Computed values

1. FeCo5Ge3 in P63/mcm: WC net magnetization 0.49 μ_B/atom
2. orthorhombic Ti6Cr5Al in Immm: SevenNet-0 (machine-learned potential) formation enthalpy -0.18 eV per atom
3. TiAuAl in P63/mmc, +1.5% biaxial strain in the (10-10) plane: EAM (force field) energy relative to the unstrained structure 3.366 meV atom⁻¹, average in-plane normal stress (+ tensile, − compressive) 1.967 GPa
4. rhombohedral Ni4In3Sn3Sb2 in R3m: DFT-r2SCAN V/N 20.0 Å3/atom
5. rhombohedral Ba2AuP in R3m: N12 VRH shear modulus G 13.07 GPa, Young's modulus (Voigt–Reuss–Hill average) 33.56 GPa, elastic constant C11 44.20 GPa, elastic constant C12 19.62 GPa, elastic constant C13 15.87 GPa
6. TiB in Pnma, +4.5% uniaxial strain along [100], other dimensions held: r²SCAN+rVV10 DOS near EF (about ±0.2 eV) 0.469 states/eV per atom, energy relative to the unstrained structure 27.54 meV atom⁻¹, uniaxial tensile stress (negative in compression) 17.87 GPa
7. hexagonal FePdS2 in P-6m2, uniaxially strained by -2% along [0001]: DFT-PBEsol lattice constant a 3.075 Å, ρ_calc 6.443 g/cm³, avg. NN distance rNN 2.222 Å, strain averaged over the two transverse directions 0.658 %
8. cubic W3Au in Pm-3n: HISS (remark: doubtful) DOS near EF (about ±0.2 eV) 0.599 states/eV per atom
9. tetragonal MnIrCoAl in P4_222: PBEsol+DMFT highest long-lived on-site d-electron moment in the paramagnetic (PM) phase 3.643 Bohr magnetons, largest instantaneous d-shell moment m_inst 3.794 Bohr magnetons
10. BaCaMg4P4 in Cmmm: DFT-HSE06 V/N 22.7 Å3/atom
11. tetragonal NbCoSe2 in P-4m2, +3.6% isotropic strain within the (001) plane: rVV10 net magnetization 0.11 μ_B/atom
12. Mg2CdZnTe4 in Cm, -0.5% uniaxial strain along [001]: GLLB-SC calculated direct band gap 2.463 eV
13. Ti3Co7 in C2/m: MEAM (force field) V/N 11.9 Å3/atom
14. Au2MoO4 in Fd-3m: DFT-PBEsol harmonic mean of the directional hole effective masses 2.122 mₑ
15. tetragonal TiMo4Ge3 in I4/mmm: DFT-HSE06 elastic constant C33 315.4 GPa, elastic constant C44 74.33 GPa, Poisson's ratio (Hill) 0.326, aggregate compressional wave velocity VP 5.744 km s⁻¹, transverse sound velocity vt of the polycrystalline aggregate 2.919 km s⁻¹, ΘD (elastic) 394.1 K
16. monoclinic ordered Mg0.4Cd0.4Hg0.2Te in Cm, -1% isotropic strain within the (001) plane: DFT-r2SCAN harmonic mean of the directional hole effective masses 0.288 mₑ, energy relative to the unstrained structure 1.157 meV atom⁻¹, average in-plane normal stress (+ tensile, − compressive) -0.501 GPa